First-principles data

Formula, Symmetry, Case, Functional, Density of states within about 0.2 eV of the Fermi level [states/eV per atom]
PtPd2Si4, R-3m, at 3 GPa, r2SCAN, 0.316